Simulation summary

At the r²SCAN+rVV10 with HSE06 band edges level, Cu3Au(111) on AlN(10−10) (wurtzite structure) shows an n-type barrier height of 3.20 eV. At the r²SCAN+rVV10 with dielectric-dependent hybrid r²SCAN band edges level, tetragonal AgGaSe₂(103) on top of tetragonal AgAlSe₂(103), lattice match 4 (remark: not checked against measurements) shows a valence-band offset (AgGaSe₂ minus AgAlSe₂) of 0.39 eV and a conduction-band offset (AgGaSe₂ minus AgAlSe₂) of -0.79 eV. At the r²SCAN with HSE06 band edges level, CdTe(001) with a TaPt₃ overlayer (remark: this method failed its lab check) shows an n-type barrier height of 0.78 eV and a p-type barrier height of 0.46 eV. At the r²SCAN+rVV10 with HSE06 band edges level, Pm-3m TbZn(100) on I4/mmm Ca4P2O(001) (remark: this method failed a lab check: a barrier's change between two metals on one substrate; 4f levels left out) shows an n-type barrier height of 0.76 eV and a p-type barrier height of 1.28 eV. According to r²SCAN+rVV10, the C-type Lu₂O₃(100)/cubic GaN(100) interface has a work of separation per unit area of 2.95 J/m^2, a shortest interatomic distance across the interface of 1.85 Å and a dipole potential step across the interface of -0.79 eV. At the HSE06 with spin–orbit coupling level, In₀.₄₃₇₅Al₀.₅₆₂₅As₀.₇₅Sb₀.₂₅/In₀.₃₁₂₅Al₀.₃₁₂₅Ga₀.₃₇₅As, strained to InP (001) shows a conduction-band offset (In₀.₃₁₂₅Al₀.₃₁₂₅Ga₀.₃₇₅As minus In₀.₄₃₇₅Al₀.₅₆₂₅As₀.₇₅Sb₀.₂₅) of -0.263 eV, a valence-band offset (In₀.₄₃₇₅Al₀.₅₆₂₅As₀.₇₅Sb₀.₂₅ minus In₀.₃₁₂₅Al₀.₃₁₂₅Ga₀.₃₇₅As) of 0.123 eV, a calculated Eg(In₀.₄₃₇₅Al₀.₅₆₂₅As₀.₇₅Sb₀.₂₅) of 1.247 eV and a calculated Eg(In₀.₃₁₂₅Al₀.₃₁₂₅Ga₀.₃₇₅As) of 1.107 eV. According to r²SCAN+rVV10 with HSE06 band edges, cubic CrN(100) on top of monoclinic Al₂O₃(100) has a valence-band offset (CrN minus Al₂O₃) of 3.51 eV and a conduction-band offset (CrN minus Al₂O₃) of -1.51 eV. According to r²SCAN, AlAs(001) with a CaAg overlayer has a specific interfacial energy of -0.73 J/m^2. At the r²SCAN+rVV10 with HSE06 band edges level, orthorhombic BaZnF₄(010) contacted by orthorhombic IrSi(010) (remark: this method failed a lab check: a barrier's change between two metals on one substrate) shows an n-type barrier height of 1.22 eV and a p-type barrier height of 5.94 eV. According to r²SCAN, Cd₂SeTe(110) with a Sc₃Si₅ overlayer has a specific interfacial energy of 0.13 J/m^2. At the HSE06 with spin–orbit coupling level, ZnCdS (Zn fraction 0.5)/Ge, strained to In₀.₆₂₅Ga₀.₃₇₅P (110) (remark: this method failed a lab check: barrier for electrons) shows a conduction-band offset (Ge minus Zn₀.₅Cd₀.₅S) of 0.104 eV. According to r²SCAN+rVV10, a RuAl(110) contact to single-layer SnO (remark: the sheet didn't stay whole) has an unrelaxed work of separation W_sep of 2.126 J/m^2, an equilibrium interlayer distance deq of 2.40 Å, a WF of the contact of 4.848 eV and a sheet-induced vacuum level shift of -0.670 eV. At the r²SCAN+rVV10 level, a Pd(111)/FeSi-structured CoSi(110) stack (remark: this method failed its lab check) shows an interface separation energy of 4.13 J/m^2, a Wad (capped at 2γ_metal) of 3.78 J/m^2 and a Young–Dupré contact angle of 0 °. At the r²SCAN with HSE06 band edges level, YRh2 on F-terminated diamond(001) (remark: this method failed its lab check) shows an n-type barrier height of 0.85 eV and a p-type barrier height of 4.45 eV. According to r²SCAN, AlGaN₂(0001̄) with a Ta₅Si₃ overlayer has a specific interfacial energy of 2.09 J/m^2. At the r²SCAN+rVV10 level, the PbFCl-type NdSF(001)/cubic FeSi(100) interface shows a work of separation per unit area of 1.29 J/m^2, a shortest interatomic distance across the interface of 2.26 Å and a dipole potential step across the interface of 0.28 eV.